Calculated properties

1. β-Si3N4(0001) with 6.0 × 10¹⁴ NH2/cm² and 6.0 × 10¹⁴ NH/cm², etch step (*N)2(*NH)SiF + HF(g) → (*N)2SiF2···*NH2 (HF adding across the Si-N back bond (to *NH); biaxially strained by -4%), 1.38 nm² cell: HSE06-D3(BJ)//r2SCAN+rVV10 calculated gap of the thin slab with its surface states (before the step) 4.19 eV, highest occupied level of the slab (before the step, relative to vacuum) -4.89 eV, lowest unoccupied level of the slab (before the step, relative to vacuum) -0.70 eV, calculated gap of the thin slab with its surface states (at the transition state) 4.40 eV, calculated gap of the thin slab with its surface states (with the products adsorbed) 4.24 eV
2. (101) surface of α-cristobalite SiO2 with a single-silanol density of 4.9 nm⁻², etch step (*O)2SiF2 + PF3(g) → (*O)SiF3 + *OPF2 (PF3 breaking the Si-O back bond; once the site has reacted with 1 HF), 1.63 nm² cell: HSE06-D3(BJ)//r2SCAN+rVV10 calculated gap of the thin slab with its surface states (before the step) 7.72 eV, highest occupied level of the slab (before the step, relative to vacuum) -9.16 eV, lowest unoccupied level of the slab (before the step, relative to vacuum) -1.44 eV, calculated gap of the thin slab with its surface states (at the transition state) 6.48 eV, calculated gap of the thin slab with its surface states (with the products adsorbed) 6.64 eV